DFT results

We ran DFT (r2SCAN) on tetragonal ordered PbZr<sub>0.5</sub>Ti<sub>0.5</sub>O<sub>3</sub> (space group P4/mmm, no. 123) (remark: doubtful: it includes the strain energy of another functional's geometry) and found that its formation energy is -2.64 eV atom⁻¹.

We ran DFT (PBEsol) on hexagonal ordered K<sub>1.5</sub>Li<sub>1.5</sub>Bi (space group P-6m2, no. 187) and found that its formation energy is -0.30 eV atom⁻¹.